Computed values

DFT-PBEsol predicts that ordered Sc<sub>0.75</sub>Al<sub>0.25</sub>N (R-3m, no. 166) (remark: without LO-TO splitting) has a top optical phonon of 697 cm⁻¹.
DFT-r2SCAN gives Na<sub>2</sub>CuSbS<sub>4</sub> (I-42m, no. 121) (remark: without LO-TO splitting) a top optical phonon of 348 cm⁻¹.